{"compound": "ScMo5", "space_group": "C2/m", "method": "r2SCAN", "spectral reflectance R(λ) at 450 nm [%]": 57, "spectral reflectance R(λ) at 550 nm [%]": 61, "spectral reflectance R(λ) at 633 nm [%]": 63, "spectral reflectance R(λ) at 650 nm [%]": 63}
{"compound": "ScPtSi2", "space_group": "Cmcm", "method": "r2SCAN", "spectral reflectance R(λ) at 450 nm [%]": 46, "spectral reflectance R(λ) at 550 nm [%]": 46, "spectral reflectance R(λ) at 633 nm [%]": 50, "spectral reflectance R(λ) at 650 nm [%]": 51}
{"compound": "MgCu4Au", "space_group": "F-43m", "method": "r2SCAN", "spectral reflectance R(λ) at 450 nm [%]": 60, "spectral reflectance R(λ) at 550 nm [%]": 65, "spectral reflectance R(λ) at 633 nm [%]": 74, "spectral reflectance R(λ) at 650 nm [%]": 76}
{"compound": "RuIr2Cu", "space_group": "P4/mmm", "method": "r2SCAN", "spectral reflectance R(λ) at 450 nm [%]": 72, "spectral reflectance R(λ) at 550 nm [%]": 73, "spectral reflectance R(λ) at 633 nm [%]": 72, "spectral reflectance R(λ) at 650 nm [%]": 73}
{"compound": "Ca5YGa6", "space_group": "Immm", "method": "r2SCAN", "spectral reflectance R(λ) at 450 nm [%]": 60, "spectral reflectance R(λ) at 550 nm [%]": 61, "spectral reflectance R(λ) at 633 nm [%]": 60, "spectral reflectance R(λ) at 650 nm [%]": 60}
{"compound": "LaIr2Ga3", "space_group": "Cmcm", "method": "r2SCAN", "spectral reflectance R(λ) at 450 nm [%]": 41, "spectral reflectance R(λ) at 550 nm [%]": 51, "spectral reflectance R(λ) at 633 nm [%]": 56, "spectral reflectance R(λ) at 650 nm [%]": 57}
{"compound": "HfZrB4", "space_group": "Immm", "method": "r2SCAN", "spectral reflectance R(λ) at 450 nm [%]": 51, "spectral reflectance R(λ) at 550 nm [%]": 52, "spectral reflectance R(λ) at 633 nm [%]": 53, "spectral reflectance R(λ) at 650 nm [%]": 54}
{"compound": "ScNbRh6", "space_group": "P-6m2", "method": "r2SCAN", "spectral reflectance R(λ) at 450 nm [%]": 64, "spectral reflectance R(λ) at 550 nm [%]": 64, "spectral reflectance R(λ) at 633 nm [%]": 59, "spectral reflectance R(λ) at 650 nm [%]": 58}
{"compound": "Hf5Al3C", "space_group": "P63/mcm", "method": "r2SCAN", "spectral reflectance R(λ) at 450 nm [%]": 50, "spectral reflectance R(λ) at 550 nm [%]": 49, "spectral reflectance R(λ) at 633 nm [%]": 56, "spectral reflectance R(λ) at 650 nm [%]": 56}
{"compound": "Pt4Sb", "space_group": "Imma", "method": "r2SCAN", "spectral reflectance R(λ) at 450 nm [%]": 59, "spectral reflectance R(λ) at 550 nm [%]": 60, "spectral reflectance R(λ) at 633 nm [%]": 62, "spectral reflectance R(λ) at 650 nm [%]": 63}
{"compound": "Sc6SnGe2Se3", "space_group": "C2/m", "method": "r2SCAN", "spectral reflectance R(λ) at 450 nm [%]": 39, "spectral reflectance R(λ) at 550 nm [%]": 42, "spectral reflectance R(λ) at 633 nm [%]": 43, "spectral reflectance R(λ) at 650 nm [%]": 44}
{"compound": "Sr3PdGa3Ge2", "space_group": "P-62m", "method": "r2SCAN", "spectral reflectance R(λ) at 450 nm [%]": 48, "spectral reflectance R(λ) at 550 nm [%]": 58, "spectral reflectance R(λ) at 633 nm [%]": 57, "spectral reflectance R(λ) at 650 nm [%]": 56}